First-principles data

Formula	Space group	System	Functional	Remark	net spin moment [μB per atom]
double perovskite OsZnBa2O6	-	-	DFT-PBE	-	0.2
CoNiSeTe	-	atomically thin sheet	DFT-PBE	-	0.5
VHfO4	Pmn21	-	SCAN	-	0.2
AgInCr4Se8	F-43m	-0.75% biaxial strain in the (111) plane	DFT-PBEsol	-	0.9
NiCoFe2B2	Fmm2	-	DFT (LDA)	doubtful	0.5
Zn2CuO3	Cm	-	DFT-PBEsol	-	0.1
MnNi	P4/mmm	lattice parameters set to PtMn values	DFT (r2SCAN)	-	0.0
AlCd22Gd6	Fm-3m	-	PBE+U	-	1.5